{"formula": "rock-salt SiC", "sg": "Fm3̄m", "xc": "RPBE", "remark": "doubtful: it includes the strain energy of another functional's geometry", "energy relative to the P3m1 structure [meV/atom]": 751.6}